DFT results

Task: estimate the MACE-MPA-0 (machine-learned potential) result for Ti3Ni3CdSi2 (Amm2).
Answer: incompressibility 133 GPa

Task: estimate the SevenNet-0 (machine-learned potential) result for Ge2SnSiO8 (#47).
Answer: incompressibility 220 GPa